Calculated properties

r2SCAN gives Be4FeTi in P-3m1 a maximum magnetic moment on an individual atom of 2.35 μB, a saturation magnetic polarisation J_s of 0.16 T, a spin polarization ratio at the Fermi energy (absolute value) of 10 % and an energy advantage of parallel spin alignment over the best alternative arrangement of -36 meV per magnetic atom.

r2SCAN gives BaInPb in P63/mmc a density ρ of 7.08 g/cm3, an energy relative to the most stable decomposition products of -17 meV atom⁻¹, a crystal binding energy relative to isolated atoms of 3.09 eV atom⁻¹ and a density of states at the Fermi level of 0.11 per eV per atom.

r2SCAN predicts that Ge2LaRu3 in P6/mmm has a total magnetic moment per atom of 0.00 μ_B/atom.

r2SCAN gives F4LiNi in I41md an atomic volume of 10.1 Å³ per atom.

r²SCAN+U+rVV10 gives AgCl6FeRb2 in P-3m1 a formation enthalpy of -1.48 eV atom⁻¹.

r2SCAN predicts that AcTaO4 in C2/c has a total magnetic moment per atom of 0.00 μ_B/atom.

r2SCAN predicts that NaTaSb2O6 in P-31c has an incompressibility of 26 GPa.

r2SCAN gives As4Cs2Mg3Si in C222 an atomic volume of 28.7 Å³ per atom.